First-principles data

harmonic transition-state theory on optB88-vdW//rev-vdW-DF2 predicts that the reaction HCOOH* → HCO* + OH* on Ir(211) precovered with 1.6 (EtCp) per nm² (1.82 nm² cell) (remark: the same calculation in rev-vdW-DF2 missed its lab check on clean surfaces' barriers; any barrier to entering the layer is left out) has a log10 γ (reaction probability per gas-phase collision with the surface, no blocking by the layer, 300 °C) of -0.1. harmonic transition-state theory on rev-vdW-DF2 gives Co(CO)3(NO)* dissociation to Co(CO)2(NO)* and CO* on the Si-terminated CoSi2(111) surface at a precoverage of 8.1 H nm⁻² (1.12 nm² cell) (remark: this method missed its lab check on clean surfaces' barriers; counts from the reactant's rearranged layer; the top may be too high, as its layer is in a higher form than the reactant's; any barrier to entering the layer is left out; may be too fast, as any rise to the separated fragments isn't counted) a log10 γ (reaction probability per gas-phase collision with the surface, no blocking by the layer, 300 °C) of -6.9.